[r2SCAN molecular dynamics] fluorinated monoclinic HfO2(-111), with 18.3 F per nm², after 2.3 exchanges per nm² of O for 2 F, one impact of a neutral 25 eV Ar atom, incident along the normal, on a line that passes 1.32 Å from F 1.0 Å above the top and 0.56 Å from Hf 0.5 Å below the top, slab at 0 K, depths below the host's highest atom, negative above it (remark: the total energy wasn't well conserved; one trajectory, not a mean): substrate kinetic energy Ek at 532.6 fs = 4.42 eV